DFT results

formula, space group, theory, remark, result
MgB2SiN4, "I-42m, tetragonal", r2SCAN+D3(BJ)-ATM, -, electron effective mass 0.43 electron masses
SnCuLuS3, "P21/m, monoclinic", GGA-PBEsol, -, static dielectric constant 38.1
GaNaGeO4, "I-4, tetragonal", RPA@r2SCAN, -, formation energy -2.04 eV per atom
LiTeO3F, "C2/m, monoclinic", rVV10, doubtful, hole mass (harmonic mean over directions) 4.317 m_e